DFT results

Calculations on the reaction N-H* + Ru(acac)2(CO)2 → N-Ru(acac)(CO)2* + Hacac (Ru(acac)2(CO)2 = bis(acetylacetonato)dicarbonylruthenium) on NH2/NH-terminated amorphous Si3N4 (4.3 NH2/nm², 4.3 NH/nm²) (2.33 nm² periodic slab, gas held at 10 Pa) with transition-state theory on ωB97M-V//r²SCAN+rVV10 (remark: not checked against measurements; its edge-sharing tetrahedra may be unusually reactive; one patch of a glass that a learned potential made; the slab has a lower form) yield an Arrhenius activation energy for desorption of the gaseous product at 250 °C of 1.15 eV and a log10(k_des/s⁻¹) of the gaseous product at 250 °C of 8.7.
With transition-state theory on optB88-vdW//r²SCAN+rVV10, we obtain for the reaction O-H* + MoCl5 → O-MoCl4* + HCl on aminated monoclinic HfO2(001), with 3.8 bridging NH2 and 3.8 bridging OH per nm² (1.06 nm² cell, gas at 10 Pa) (remark: not checked against measurements; the slab has a lower form; with estimated vibrations) an Arrhenius activation energy for desorption of the gaseous product at 250 °C of 0.31 eV and a log10(k_des/s⁻¹) of the gaseous product at 250 °C of 12.6.
Calculations on the reaction Mo(PhEt)2 → Mo(PhEt)* + PhEt (with further changes of bonds; Mo(PhEt)2 = bis(ethylbenzene)molybdenum) on dried amorphous SiO2, with strained, exposed Si and 1.4 free OH per nm² (1.45 nm² cell, gas at 10 Pa) with transition-state theory on optB88-vdW//r²SCAN+rVV10 (remark: not checked against measurements; one patch of a glass that a learned potential made; other bonds change too; the slab has a lower form) yield an Arrhenius activation energy for desorption of the gaseous product at 250 °C of 0.78 eV and a log10(k_des/s⁻¹) of the gaseous product at 250 °C of 10.6.